1. Zr4CuGe (I422): r²SCAN magnetic moment 0.0 Bohr magnetons per atom
2. monoclinic Fe2O(SO4)2 (No. 12): r2SCAN+U K_0 45 GPa